Simulation summary

optB88-vdW//rev-vdW-DF2 gives the elementary step cyclo[CCHCHCHCH]* ⟶ CHCHCHCCH* on the Al-terminated (100) facet of NiAl (remark: not checked against measurements) a reaction energy with each species adsorbed separately of -0.33 eV.

RPBE//rev-vdW-DF2 gives the reaction COH* → CO* + H* on Si-terminated ZrSi2(021) (axes c < a < b) (remark: not checked against measurements) a reaction energy with each species adsorbed separately of -0.88 eV.

optB88-vdW//rev-vdW-DF2 gives the reaction C2H5* → CH3CH* + H* on Al/Ru-terminated RuAl(110) (remark: not checked against measurements) a reaction energy with each species adsorbed separately of -0.27 eV.

RPBE//r2SCAN+rVV10 gives the ligand transfer F* + TiCl4 → Cl* + TiFCl3, which hands Cl to a top Zr atom (originally bonded to 5 F and 3 O; already with 1 Cl in place of as many F) on F-terminated m-ZrO2(-111) (18.0 F nm⁻²) (cell area 1.33 nm²) (remark: not checked against measurements; the ligand ends on another atom; the starting surface has a lower form; the surface is metastable, as it has a lower form) a ΔE_rxn (separated reactants → separated products) of 0.18 eV and a product desorption energy of -1.47 eV.